Computed values

When the (112) surface of BeGa2SiN4 (space group I-42m) is calculated with r²SCAN (remark: may be polar), the γ_surf is 2.81 J/m^2.
We ran derived from HSE06, and from the study of doping limits (r2SCAN, against HSE06's band edges) on ordered Hg17.5Cd0.5O19 (space group P1) and found that its energy difference between the n-type and p-type doping limits is 0.40 eV.
When the (01-11) facet of SnCl2 (stannous chloride) (space group P-3m1) is calculated with r2SCAN+rVV10 (remark: perhaps lowered by a distortion), the γ_surf is 0.04 J/m^2.
We ran r2SCAN+rVV10 on the Bi2B3Br3(111) surface (space group I4/mcm) (remark: perhaps lowered by a distortion) and found that its γ_surf is 0.21 J/m^2.
When α-MoSi2 (space group I4/mmm) is calculated with r²SCAN, the √⟨v_F²⟩ is 6.36 10⁵ m/s, the a-axis plasma frequency is 2.15 eV, the plasma frequency for light polarized along b is 2.15 eV and the plasma frequency ωp along c is 2.64 eV.
We ran r²SCAN on Ce2Lu2O7 (space group Fd-3m) and found that its bulk modulus is 175 GPa.
When LiCaLuMg3N4 (space group Pm) is calculated with r²SCAN, the calculated VBM–CBM gap is 2.67 eV.
When BaMg2Pd (space group Cmcm) is calculated with r²SCAN, the ρ_calc is 4.43 g/cm³, the ΔE vs. competing phases is -24 meV/atom, the cohesive energy (E_coh) is 2.82 eV/atom and the electronic density of states at the Fermi level N(EF) is 0.60 per eV per atom.